Simulation summary

* tetragonal Cu3CoSc4 (P4/mmm): DFT (r2SCAN) stiffness matrix element C13 68.97 GPa, stiffness matrix element C33 149.3 GPa, stiffness matrix element C44 50.19 GPa, largest on-site spin moment 1.313 μ_B, ν_H 0.287, speed of sound (longitudinal, polycrystalline) 5.463 km/s
* Cd2Zn2S3Se (R3m): DFT-PBEsol stiffness matrix element C13 44.27 GPa, stiffness matrix element C33 116.2 GPa, stiffness matrix element C44 19.28 GPa, ν_H 0.344, speed of sound (longitudinal, polycrystalline) 4.433 km/s, polycrystalline transverse sound velocity 2.162 km/s
* WNi2 (P6/mmm): AM05 stiffness matrix element C13 137.5 GPa, stiffness matrix element C33 575.7 GPa, stiffness matrix element C44 71.41 GPa, ν_H 0.323, speed of sound (longitudinal, polycrystalline) 5.569 km/s, polycrystalline transverse sound velocity 2.848 km/s
* rhombohedral NiCo3O8 (R-3m): rVV10 stiffness matrix element C13 21.66 GPa, stiffness matrix element C33 57.20 GPa, stiffness matrix element C44 4.70 GPa, largest on-site spin moment 0.704 μ_B, ν_H 0.310
* trigonal RhNaRb2Cl6 (P-3m1): DFT-PBEsol stiffness matrix element C13 2.37 GPa, stiffness matrix element C33 21.08 GPa, stiffness matrix element C44 3.83 GPa, ν_H 0.245, speed of sound (longitudinal, polycrystalline) 2.563 km/s, polycrystalline transverse sound velocity 1.490 km/s
* rhombohedral SnGa2I6 (R3): rVV10 stiffness matrix element C13 7.77 GPa, stiffness matrix element C33 21.56 GPa, stiffness matrix element C44 5.65 GPa, ν_H 0.294
* tetragonal Ni11CoFe4 (P4/mmm): DFT-PBEsol stiffness matrix element C13 178.7 GPa, stiffness matrix element C33 329.3 GPa, stiffness matrix element C44 158.4 GPa, largest on-site spin moment 2.865 μ_B, ν_H 0.284
* tetragonal AlCu2Co2 (I4/mmm): DFT-PBEsol stiffness matrix element C13 172.1 GPa, stiffness matrix element C33 204.6 GPa, stiffness matrix element C44 144.9 GPa, largest on-site spin moment 0.633 μ_B, magneto-crystalline anisotropy energy per atom (positive values indicate an easy axis) -0.077 meV per atom, magnetocrystalline anisotropy energy density (positive for an easy axis) -1.101 MJ/m³